First-principles data

r2SCAN+rVV10 run on a-SiO2 with 1.4 free OH/nm², ligand transfer O* + TaF5 → O-TaF4* + F*, which hands F to a top Si atom (originally bonded to 4 O), 1.45 nm² slab cell (remark: not checked against measurements; one patch of a glass that a learned potential made; the site is in a strained three-membered ring; the surface is metastable, as it has a lower form) finished: pre-reaction adsorption energy, negative for a bound state = -1.36 eV, reaction energy ΔE = E(product) − E(separated reactants), most favorable site found = -2.51 eV
HSE06 on r2SCAN geometries run on a-Ga-Zn-O (cation ratio Ga:Zn = 1:5), Zn atom (bonded to 4 O at 1.91 to 2.08 Å) (the higher in coupling of 2 such), defect-free quenched configuration #4 (remark: such values missed their lab check; a learned potential made the glass) finished: ⁶⁷Zn quadrupolar coupling constant C_Q = 30.7 MHz
harmonic transition-state theory on rev-vdW-DF2 run on the reaction Si2H6* → SiH3SiH2* + H* on Si-terminated TaSi2(10-12) precovered with 6.5 I per nm², 1.53 nm² cell (remark: this method missed its lab check on clean surfaces' barriers; the surface itself rearranges; the layer rearranges into a higher form than its reference, and a lower one may exist; the search may have missed a lower arrangement of the layer; any barrier to entering the layer is left out) finished: log₁₀ of the reaction probability per gas-surface collision at 300 °C, without blocking by the layer = -11.8
HSE06 on r2SCAN geometries run on In-Ga-Zn oxide (amorphous, 3:2:1 metal atomic ratio), O atom (bonded to 2 In and 1 Ga; 3.09 Å from the defect) at an O vacancy holding one H (charge -1; as H on metal; the missing O was bonded to 2 In and 2 Ga; nearest metals Ga at 1.7 Å, Ga at 1.9 Å, In at 2.9 Å, In at 3.4 Å and In at 3.4 Å) (remark: such values missed their lab check; a learned potential made the glass; it may ionize in a larger cell; metals trap two of the electrons, and in HSE06 such forms are almost never as stable as charge +1; includes a lasting rearrangement of the glass) finished: ¹⁷O NMR quadrupolar coupling parameter C_Q = 4.90 MHz
CCSD(T)//ωB97X-D3(BJ) run on protonolysis reaction Si(CH3)(NH2)3(g) + NH3(g) → Si(NH2)4(g) + CH4(g) (remark: the same calculation in ωB97M-V missed its lab check on activation energies) finished: activation enthalpy at 298 K relative to the separated reactants on the singlet surface = 180.9 kJ mol⁻¹
HSE06 on r2SCAN geometries run on In-Ga-Zn oxide (amorphous, 2:1:3 metal atomic ratio), O atom (bonded to 2 In and 2 Zn; 2.79 Å from the defect) at an O vacancy (charge +2; the missing O was bonded to 2 Ga and 2 Zn; nearest metals Ga at 1.9 Å, Zn at 2.4 Å, Ga at 2.4 Å, Zn at 2.5 Å and Zn at 3.6 Å) (remark: such values missed their lab check; a learned potential made the glass; includes a lasting rearrangement of the glass; the sign means little, as η is near 1) finished: ¹⁷O NMR quadrupolar coupling parameter C_Q = 1.65 MHz
RPBE run on Th diffusion along the coincidence interface of Ir(111) with N-terminated WC-type TaN(0001), matched at 16:13 surface cells, rotated by 13.9°, TaN strained by 2.7% and 2.7% (remark: the same calculation in r2SCAN missed its lab check; an idealized interface) finished: relative energy of substitutional Th, referenced to the most stable Th state there = 0.51 eV, substitutional thorium–iridium vacancy pair energy relative to the most stable thorium state there = 0.00 eV, energy of interstitial or interstitialcy Th above the most favourable Th configuration there = 1.12 eV
LAK with a full core hole on r2SCAN geometries run on non-crystalline In2O3, hydroxyl's O at interstitial H (charge +1) (remark: such values missed their lab check; a learned potential made the glass; some sites aren't minima in HSE06; some sites include a lasting rearrangement of the glass) finished: mean O K-edge XAS centroid shift over 29 sites, relative to the same atom in the defect-free structure = 1.07 eV, defect-induced shift of the O K-edge XAS centroid for the same atom (lowest of 29 sites) = 0.59 eV, O K-edge XAS center-of-mass shift relative to the same atom with no defect (top of the range over 29 sites) = 1.86 eV, O K-edge XAS centroid shift std. dev. (1σ, 29 sites) = 0.26 eV, site-matched ΔEc of the O K edge relative to the pristine host, averaged over 6 sites bonded to 2 In = 1.16 eV, site-matched ΔEc of the O K edge relative to the pristine host, averaged over 22 sites bonded to 3 In = 1.04 eV